Calculated properties

| Crystal | Space group | System | Method | Distance from the Rh atom to its nearest neighbour, P (charge +2) [Å] | Displacement of the Rh atom from the lattice site (charge +2) [Å] | Distance from the Rh atom to its nearest neighbour, P (charge +1) [Å] | Displacement of the Rh atom from the lattice site (charge +1) [Å] |
|---|---|---|---|---|---|---|---|
| AlInP₂ | P4̄m2, No. 115 | Rh-for-In substitution (Rh_In) | r²SCAN | 2.29 | 0.02 | 2.32 | 0.01 |